HSE06 ΔSCF on r2SCAN+rVV10 geometries predicts that a Si atom (in SiH; bonded to H, and to 3 O of the surface) of the adsorbed product of the step O-H* + (O)2SiHCl* → (O)3SiH* + HCl (earlier: SiHCl3 binds at O-H and loses Cl as HCl, then the grafted group loses Cl as HCl to another O-H) on OH-terminated amorphous SiO2 (4.1 OH nm⁻²) (surface coverage 0.69 nm⁻²) (remark: not checked against measurements; one small patch, and a learned potential made the glass; the surface is metastable, as it has a lower form; the product may have lower forms) has a core-level Si 2p3/2 binding-energy shift (relative to Si bonded to H and 3 Cl in gaseous SiHCl3) of -0.82 eV.